DFT results

With DFT-PBEsol, we obtain for Mo2GeSi3 (Cm) a lowest optical phonon at the zone centre (negative if imaginary) of 180.1 cm⁻¹, an electron-phonon coupling constant λ of 0.099 and an electrons' mean free path at 300 K of 31.75 nm.
Calculations on CaCuGeSi2 (I4mm) with DFT (r2SCAN) yield a resistivity times mean free path, ρλ (along c) of 61.86 10⁻¹⁶ Ω m².